{"formula": "Sr3Mg2Cu2Sb4", "sg": "P-3m1", "xc": "r²SCAN+rVV10", "modulus of elasticity in shear [GPa]": 34.7, "Young's modulus E [GPa]": 84.3, "Poisson ratio (ν)": 0.21, "mass density [g/cm^3]": 5.09, "bulk modulus B [GPa]": 48.3, "universal anisotropy factor A_U": 0.15}
{"formula": "Y₃Ni₄P₄", "sg": "#71", "xc": "r²SCAN", "bulk modulus B_0 [GPa]": 142}
{"formula": "Pd12GaSb3", "sg": "P4/mmm", "xc": "r²SCAN", "mean Bader atomic volume of palladium [Å^3]": 15.8, "mean Bader atomic volume of gallium [Å^3]": 12.4, "mean Bader atomic volume of antimony [Å^3]": 17.1}
{"formula": "USnS3", "sg": "Pnma", "xc": "r²SCAN+rVV10", "NN Sn–S separation [angstrom]": 2.66, "NN U–S separation [angstrom]": 2.66}
{"formula": "C₁₁H₁₃NO", "sg": "#4", "xc": "r²SCAN+rVV10", "magnitude of e²qQ/h at the N site [MHz]": 3.03, "maximum nitrogen nuclear quadrupole resonance (NQR) frequency [MHz]": 2.51}
{"formula": "LaSc₄", "sg": "#87", "xc": "r²SCAN", "Sc–Sc nearest-neighbor distance [angstrom]": 3.24, "NN La–Sc separation [angstrom]": 3.33}
{"formula": "PbUV2O9", "sg": "P21/c", "xc": "r²SCAN shifted to the HSE06 gap", "n(589 nm) nearly ⊥ ab": 2.12, "refractive index at 589 nm for light polarized along b": 2.13, "n (λ = 589 nm, E at 9° to a)": 2.19}
{"formula": "BSeF", "sg": "#156", "xc": "r²SCAN+rVV10", "boron 2p occupation number per atom": 1.5, "boron 2p band centre (filled states only, valence band top at zero) [eV]": -4.68, "selenium 4p occupation number per atom": 4.0, "selenium 4p band centre (filled states only, valence band top at zero) [eV]": -2.90, "fluorine 2p occupation number per atom": 5.4, "fluorine 2p band centre (filled states only, valence band top at zero) [eV]": -5.94}
{"formula": "Y₂SnAt₂", "sg": "#166", "xc": "r²SCAN+rVV10 shifted to the HSE06 gap", "refractive index extrapolated to infinite wavelength": 3.50, "high-frequency dielectric constant ε_∞": 12.2, "refractive index at a wavelength of 589 nm": 2.38, "zero-frequency electronic birefringence Δn(0)": 0.783, "birefringence (λ = 589 nm)": 1.702, "direct-transition absorption onset at α = 1 × 10⁴ cm⁻¹ [eV]": 0.93}
{"formula": "FrCuScF₆", "sg": "#74", "xc": "HSE", "computed direct band gap [eV]": 4.66, "computed energy gap including spin-orbit interaction [eV]": 4.56}
{"formula": "beta-Ti₂Se", "xc": "r²SCAN", "bare plasma frequency ω_pl [eV]": 1.96, "rms band velocity at the Fermi level [×10⁵ m/s]": 1.83, "ρ_0λ product [×10⁻¹⁶ Ω m²]": 25.1, "minimum plasma frequency [eV]": 1.48, "largest principal plasma frequency [eV]": 2.18, "resistivity–mean free path product along the best axis [×10⁻¹⁶ Ω m²]": 19.1}
{"formula": "CuMgIn₄S₈", "sg": "#160", "xc": "r²SCAN", "magnetisation μ_0M [T]": 0.039, "spin polarization ratio at the Fermi level [%]": -92}
{"formula": "Ti₅Pt₆Al", "sg": "#65", "xc": "r²SCAN", "ΔE_f [eV atom⁻¹]": -0.99}
{"formula": "Y5Te5Se2", "sg": "C2/m", "xc": "r²SCAN+rVV10", "ΔE_f [eV atom⁻¹]": -1.80}
{"formula": "ordered Hf₀.₇₅Ti₀.₂₅As", "sg": "#156", "xc": "r²SCAN", "elastic modulus c11 [GPa]": 194, "elastic modulus c12 [GPa]": 88.5, "elastic modulus c13 [GPa]": 99.3, "elastic modulus c33 [GPa]": 222, "elastic modulus c44 [GPa]": 121, "elastic modulus c14 [GPa]": 3.0}
{"formula": "CaLa₂RhO₆", "sg": "#14", "xc": "r²SCAN shifted to the HSE06 gap", "computed absorption edge offset above E_g [eV]": 0.09, "direct-transition absorption onset at α = 10 × 10⁴ cm⁻¹ [eV]": 1.87, "absorption coefficient at 589 nm from direct transitions [per μm]": 32, "theoretical maximum power conversion efficiency of a 0.5 μm thick solar cell from direct absorption [%]": 17.7}